Calculated properties

We ran DFT-r2SCAN on H_i near the HfO$_{2}$/GaAs(110) interface (5.4 Å into the amorphous HfO2 from interface 1, the upper (110) face of GaAs against HfO2, bonded to 1 O at charge +1, bonded to 2 Hf at charge -1) (remark: one site in one model; one charge is only metastable; the same calculation in HSE06 missed its lab check) and found that its transition level above valence band of GaAs (+1/-1) is -0.13 eV.
When H_i in the interface region of Al$_{2}$O$_{3}$ on As-terminated GaAs(001) (2.4 Å into the GaAs from interface 2, the lower As-terminated (001) face of GaAs against Al2O3, bonded to 1 As at charge +1, bonded to 1 Ga at charge -1) is calculated with DFT-r2SCAN (remark: one site in one model; its depth differs with its charge; the same calculation in HSE06 missed its lab check), the transition level above valence band of GaAs (+1/-1) is 0.84 eV.